Simulation summary

With B3PW91, we obtain for Al3Sb2As (I-4m2) a calculated Eg of 1.99 eV.